First-principles data

Task: estimate the DFT (PBE) result for a (001)-oriented surface of tetragonal tantalum nitride (Ta4N5) in I4/m, #87 (6.4 Å thick film).
Answer: average DOS within approximately ±0.2 eV of the Fermi level 0.324 states/eV per atom

Q: What does DFT-LDA give for a freestanding sheet of 2H-PbI2 (2-layer)?
A: The calculated minimum direct band gap is 2.295 eV.
Experimentally, bulk PbI2 (P-3m1) has a band gap of 2.3 eV.

Task: estimate the HSE06@PBE result for orthorhombic GeSe2 in Ibam, #72.
Answer: calculated band-gap energy 1.37 eV
In the lab, GeSe2 (amorphous) shows an optical gap of 2.25 eV.

Task: estimate the PW91 result for the (11-20) surface of B2NP in R3m (8.6 Å film) (remark: doubtful: it includes the strain energy of another functional's geometry).
Answer: surface energy γ 0.45 J m-2

Q: What does r²SCAN+D3(BJ)-ATM give for Bi substituting for Zn (next to 4 S) in Zn5S3Se2 in I-4m2 (1 in 25)?
A: The net spin magnetization integrated over the cell is 1 μ_B and the largest on-site spin moment is 0.217 μ_B.

Q: What does SevenNet-0+D3(BJ) (machine-learned potential) give for Te(P) in tetragonal ordered AlAs0.5P0.5 in P-4m2, #115 (sublattice concentration 1/8)?
A: The substitutional energy is 0.61 eV.

Task: estimate the SevenNet-l3i5 (machine-learned potential) result for hexagonal Hf-Zr-V-Re compound HfZrVRe3 in P63mc, #186.
Answer: K0 233 GPa

Task: estimate the DFT (PBEsol) result for a (11-20)-oriented surface of rhombohedral AgHF2 in R-3m, #166 (7.4 Å thick film).
Answer: conduction band minimum below the vacuum level 4.17 eV